Calculated properties

1. H-terminated Si(100)-(2×1), one H per surface dimer atom, reaction Si-H* + HfCpCl3 → Si-Cl* + HfH(C5H5)Cl2 (HfCpCl3 = trichloro(cyclopentadienyl)hafnium), 1.18 nm² periodic slab, gas held at 10 Pa: transition-state theory on rev-vdW-DF2//r2SCAN+rVV10 (remark: this method missed its lab check on sticking probabilities) log10 of the site-normalised net rate (s⁻¹) at 150 °C, parallel reactions not considered -10.6, log10 of the site-normalised net rate (s⁻¹) at 250 °C, parallel reactions not considered -8.9, log10 of the site-normalised net rate (s⁻¹) at 350 °C, parallel reactions not considered -7.7, log10 of the site-normalised net rate (s⁻¹) at 450 °C, parallel reactions not considered -6.9